At the rev-vdW-DF2//r2SCAN+rVV10 level, atomic O adsorbed on Ge(110), with one H on each top Ge atom (coverage 0.74 per nm²) (remark: not checked against measurements; at best metastable, as a reacted form is lower in r2SCAN+rVV10; a bond of the surface opens) shows an adsorption energy (negative if bound) of -5.02 eV and a binding energy relative to ½ O2 (negative = more stable than ½ O2) of -1.94 eV.